Calculated properties

Q: What does RPBE ΔSCF on r²SCAN+rVV10 geometries give for a surface Ta atom (bonded to H and 3 N, and to O and C of the adsorbate; level with the adsorbate-free surface's top heavy atom) beside reacted acetic acid (split into C2H3O (on Ta), O (on Ta) and H (on Ta)) on bare θ-TaN(0001), ending in Ta (coverage 1.12 per nm²) (remark: its lab check passed, but had no case like this; the surface is metastable, as it has a lower form; other products may be lower)?
A: The core-level Ta 4f7/2 binding-energy shift (relative to the substrate's own line) is -0.38 eV.